Calculated properties

CH2N/Mo(321) by rev-vdW-DF2 => shortest bond from adsorbate C to surface Mo 2.32 Å, shortest bond from adsorbate N to surface Mo 2.08 Å, longest C-H bond length within the adsorbate 1.13 Å, C-N bond length within the adsorbate 1.43 Å